crystal, symmetry, case, method, cell parameter a [Å], b-axis lattice constant [Å], unit-cell parameter c [Å], mean dopant–neighbour distance over the 10 closest atoms [Å], relative change in volume per atom [%]
W4GeSi7, No. 6, "substitutional indium on the silicon site (site 4 of 7), 7.14% In-doped", PBE, 4.632, 4.620, 8.011, 2.744, 2.813